α-Al2O3 (No. 167), interstitial hydrogen atom adjacent to a germanium-on-aluminum substitution, charge +1, spin 1/2, about C1 symmetry, nucleus: H with 1 O at 0.99 Å, part of the defect, 3.37 Å from the atom with the most spin / PBEsol on HSE06 geometries (remark: this charge is never the stable one) / ¹H Fermi contact coupling: 35.9 MHz / ¹H anisotropic hyperfine constant b (A∥ = a + 2b): 2.42 MHz / Voronoi spin population of the atom: 0.013 electrons
single Co adatom on Au(1 ML, pseudomorphic)/Ru(0001) / r2SCAN+rVV10 (remark: the added element's arrangement is assumed) / nearest Au neighbor distance in the transition-state geometry of the most favorable hop: 2.51 angstrom / saddle-point height over the outermost atom of the clean surface, lowest-energy hopping path: 1.99 angstrom / net Bader charge at the saddle point of the lowest-energy hopping path: 0.46 e / Hirshfeld spin moment (absolute value) of the diffusing adatom at the top of the lowest hopping barrier: 2.18 μB